First-principles data

Sc5BSe4 (space group I4/m), (110) surface, ending in Se over Sc
functional: r2SCAN
surface formation energy: 0.74 J m-2

wurtzite aluminum nitride, complex of Al-site Hf and N-site O
functional: PBE0
complex binding energy (positive = bound) for Hf_Al^{•} + O_N^{•} ⇌ (Hf_Al-O_N)^{••}: -0.62 eV
complex binding energy (positive = bound) for Hf_Al^{×} + O_N^{•} ⇌ (Hf_Al-O_N)^{•}: 0.32 eV
complex binding energy (positive = bound) for Hf_Al^{×} + O_N^{×} ⇌ (Hf_Al-O_N)^{×}: 1.44 eV
complex binding energy (positive = bound) for Hf_Al^{×} + O_N′ ⇌ (Hf_Al-O_N)′: 1.54 eV
complex binding energy (positive = bound) for Hf_Al′ + O_N′ ⇌ (Hf_Al-O_N)′′: 1.75 eV